Calculated properties

Cs2TiF4Cl2 (C2/m), (010) surface, 6.9 Å film by PBEsol => ionization potential 6.97 eV
TaAu4 (I4/mmm, no. 139), Ti dopant on a Ta site, substitution level 1/5 by vdW-DF-C09 => electronic DOS in a window of about ±0.4 eV centered on the Fermi energy 0.493 states/eV per atom
(1 0 0)-oriented Sc2ZrO surface (Cmmm, no. 65), 7.2 Å thin film by MACE-MPA-0 (machine-learned potential) => E_surf 1.14 J m-2
WMo3 (P4/mmm, no. 123), neutral W antisite on the Mo site (next to 8 Mo), Mo-rich limit, 32-atom supercell by PBEsol => defect formation energy 0.00 eV
(11-20)-oriented K4MgCdSn2 surface (P-6m2, no. 187), 7.8 Å thin film by HSE12s => EA 2.69 eV
CaZn2AlSi (I-4m2, no. 119) by rev-vdW-DF2 => computed Eg 0.00 eV
CoAl6Ge2 (P31m, no. 157), neutral Al vacancy (10-fold site), 27-site supercell by HSE06 => electronic DOS in a window of about ±0.4 eV centered on the Fermi energy 0.249 states/eV per atom
SnTiO3 (P-1, no. 2), Bi dopant on a Sn site, substitution level 1/6 by PBEsol (remark: doubtful: it relaxed to a cell whose proportions differ from the given one's by over 8%) => total spin magnetic moment of the cell 0.998 μ_B, largest atomic spin magnetic moment 0.169 μ_B
D03 Cu3Al, Mo dopant on an Al site, substitution level 1/8 by r²SCAN => substitution energy 2.87 eV
FeAgCuO4 (C2/c, no. 15) by AM05 => electronic DOS in a window of about ±0.4 eV centered on the Fermi energy 0.524 states/eV per atom, near-EF spin polarization -35.23 %, largest atomic spin magnetic moment 1.928 μ_B
Sc3Ir2Sn (P4/mmm, no. 123), neutral Sn antisite on the Ir site, 24-site supercell by r²SCAN => average nearest-neighbor outward relaxation at the defect site 0.064 Å, maximum change in position of a host atom 0.129 Å
AuSn5Sb4 (I4/mmm), neutral Sn-on-Sb antisite (site 1 of 2), 30-atom cell by r²SCAN => electronic DOS in a window of about ±0.4 eV centered on the Fermi energy 0.468 states/eV per atom
Ag4Zn (C2/m, no. 12) by PBEsol => electronic DOS in a window of about ±0.4 eV centered on the Fermi energy 0.271 states/eV per atom
Hf6Zr2C3N5 (Cm) by r2SCAN+D3(BJ) => electronic DOS in a window of about ±0.4 eV centered on the Fermi energy 0.237 states/eV per atom
Ti5Co2 (C2/c, no. 15), neutral native Co interstitial, 28-site supercell by r²SCAN => maximum change in position of a host atom 0.713 Å
(1 0 0)-oriented Zn2SnGeAs4 surface (I-4, no. 82), 8.6 Å thin film by r²SCAN => EA 4.79 eV
TiNi3Zn2 (P-3m1) by PBEsol => elastic stiffness constant C33 331.0 GPa, elastic stiffness constant C44 37.43 GPa, νH 0.397
YNb2Al4 (I4/mmm, no. 139), W dopant on a Nb site, substitution level 1/8 by PBEsol => substitution energy 0.41 eV
LuSbI6 (C2, no. 5) by r2SCAN+D4 => atomic volume 42.5 Å³/atom
Nb6WC2N5 (P1, no. 1), neutral C antisite on the N site (site 2 of 5), 28-site supercell by PBEsol => electronic DOS in a window of about ±0.4 eV centered on the Fermi energy 0.351 states/eV per atom
LiBaAlF6 (P312, no. 149) by SCAN+rVV10 (remark: doubtful) => directionally averaged hole effective mass (harmonic mean) 3.236 m0
MgLa2SiO6 (I4/m) by HSE06 => computed Eg 4.94 eV
Hf4NbN5 (I4/m, no. 87) by GAM (remark: doubtful: it includes the strain energy of another functional's geometry) => E_f -0.90 eV/atom
RhPtNi2 (I-4m2, no. 119) by PBEsol => lowest zone-center optical phonon frequency (negative if imaginary) 164.3 cm^-1